Computed values

When the Co3W–a-HfO2 interface is calculated with r2SCAN with HSE06 band edges (remark: a learned potential made the glass; doubtful), the hole injection barrier is 3.723 eV.
We ran r2SCAN with hybrid band edges on a-Ga0.8Si0.2O1.6 on GaN (remark: a learned potential made the glass; this method failed a lab check: barrier for electrons) and found that its conduction band discontinuity (Ga0.8Si0.2O1.6 minus GaN) is 1.069 eV.